Simulation summary

r2SCAN meta-GGA run on zinc-blende AsGa, C_{As}–V_{As} center, charge 0, atom: As with 4 Ga at 2.41 to 2.48 Å, 4.0 Å from the defect finished: ground-state partial charge on arsenic from Bader analysis = -0.66 e, Δq_Bader(As) relative to the pristine bulk = 0.01 e